Computed values

Calculations on substitutional B on the Si site in 4H-SiC (4H polytype, charge -1, on the Si site with 4 C at 1.89 to 1.90 Å, atom: C with 1 B at 1.78 Å and 3 Si at 1.88 Å, 1.8 Å from the defect) with DFT-r2SCAN yield a QTAIM atomic charge of C in the ground state of -2.58 e and a shift in the QTAIM atomic charge of C from its value in the defect-free crystal of 0.15 e.

With a collision-limit estimate on r2SCAN-D4//PBE0-D3(BJ) with Lindemann falloff, we obtain for the gas-phase reaction CH3NHCH2CH2N(CH3)CH3 → CH3NHCH2CH2NCH3 + CH3 (remark: not checked against measurements) a log10 of the upper-bound first-order rate constant (s⁻¹) at 300 °C under 100 Pa of N<sub>2</sub> of -5.6.